First-principles data

Crystal	Space group	System	Theory	net unpaired spin on all hafnium atoms combined [electrons]	net unpaired spin on all nitrogen atoms combined [electrons]	net unpaired spin on all oxygen atoms combined [electrons]
monoclinic HfO2	P21/c	N on O's site next to a vacancy of O, charge 0, spin 1/2, on the O site with 4 Hf at a mean 2.20 Å and the O site with 3 Hf at a mean 2.08 Å, about C1 symmetry	r²SCAN on HSE06 geometries	0.66	0.06	0.28